Simulation summary

Cu3AgCo in I4mm, no. 107, neutral Cu vacancy (VCu) (next to 4 Ag, 4 Co and 4 Cu), 25 atoms per supercell, pure elements as reference; MACE-MPA-0 (machine-learned potential); defect formation energy 0.98 eV